Within PET-OMat-S (machine-learned potential), Ba2CoIn (R3m) is found to have a ΔH$_{f}$ of 0.03 eV per atom.
TiIr2 (Cmmm) was studied in r2SCAN, where its ΔH$_{f}$ equals -0.86 eV per atom.
Within BEEF-vdW, Ba$_{3}$Cl$_{3}$P (Pm$\bar{3}$m, #221) is found to have a ΔH$_{f}$ of -2.20 eV per atom.
Within TM, FrAg$_{3}$S$_{2}$ (francium silver sulfide) (P$\bar{3}$m1, #164) (remark: doubtful: it relaxed to a cell whose proportions differ from the given one's by over 8%) is found to have a ΔH$_{f}$ of -0.37 eV per atom.